Calculated properties

PBE run on Hf2Ni3Si [No. 194] finished: unit-cell parameter a = 4.981 Å, unit cell dimension c = 7.771 Å
revPBE run on AuZn2 [No. 139] finished: mean density of states in a window of roughly ±0.2 eV centred on E_F = 0.259 states/eV per atom, Fermi-surface average of v_F = 11.96 10⁵ m/s
PBE+U run on KCr2F7 [No. 65] finished: total magnetic moment per atom = 0.00 Bohr magnetons per atom
PBEsol run on Sr2FeCuO6 [No. 225], +2.4% strain along the [111] axis, no transverse cell relaxation finished: average nearest-neighbor distance ⟨d_NN⟩ = 2.042 Å, shortest Sr–X distance (X in the first shell) = 2.692 Å, first-shell Sr bond distance (max.) = 2.745 Å